Simulation summary

| formula | symmetry | case | method | remark | gallium-69 hyperfine parameter along the principal axis of weakest coupling [MHz] | middle principal value of A(⁶⁹Ga) by magnitude [MHz] | ⁶⁹Ga A-tensor eigenvalue of largest magnitude [MHz] |
|---|---|---|---|---|---|---|---|
| MgO | Fm-3m | Ga on Mg's site next to Ti on Mg's site, charge 0, spin 1/2, about C2v symmetry, nucleus: Ga with 4 O at 2.08 to 2.24 Å, part of the defect, 2.62 Å from the atom with the most spin | HSE06 | this charge is never the stable one; the isotropic part lacks core polarization | -1549 | -1556 | -1561 |
| wurtzite GaN | P63mc | In on Ga's site next to Li on Ga's site, charge -1, spin 1/2, about Cs symmetry, nucleus: Ga with 4 N at 1.88 to 1.97 Å, 3.85 Å from the atom with the most spin, mean of 2 alike | HSE06 | the isotropic part lacks core polarization | -8.06 | -8.90 | -9.13 |
| monoclinic gallium(III) oxide | - | vacancy-S pair (Vac_O–S_O), charge +1, spin 1/2, on the O site with 3 Ga at a mean 1.91 Å and the O site with 3 Ga at a mean 1.91 Å, about C1 symmetry, nucleus: Ga with 5 O at 1.93 to 2.09 Å and 1 S at 2.37 Å, 4.5 Å from the atom with the most spin | HSE06 | this charge is never the stable one; the isotropic part lacks core polarization | 114 | 115 | 127 |
| zinc-blende GaAs | F-43m | Ga on As's site next to Ga on As's site, charge 0, spin 1, about Cs symmetry, nucleus: Ga with 3 As at 2.44 to 2.45 Å and 1 Ga at 2.57 Å, 2.57 Å from the atom with the most spin, mean of 2 alike | HSE06 | the ground state is unsure; the isotropic part lacks core polarization | 128 | 129 | 233 |